Simulation summary

compound & symmetry & case & method & remark & C_Q(⁶⁷Zn) [MHz] & net unpaired spin inside the atomic Voronoi polyhedron [electrons] \\
\hline
InGaZnO4 & P2/m & Pt on Ga's site, Ga and Zn ordered in rows, charge +2, spin 1/2, about C1 symmetry, nucleus: Zn with 4 O at 1.94 to 2.10 Å, 3.51 Å from the atom with the most spin & r²SCAN on HSE06 geometries & - & 27.9 & 0.014 \\
wurtzite OZn & - & nitrogen atom occupying an oxygen lattice site paired with a zinc-site vacancy, charge 0, spin 1/2, about C1 symmetry, nucleus: Zn with 4 O at 1.93 to 2.07 Å, 2.9 Å from the atom with the most spin & r²SCAN on HSE06 geometries & this charge is never the stable one & 23.7 & 0.003 \\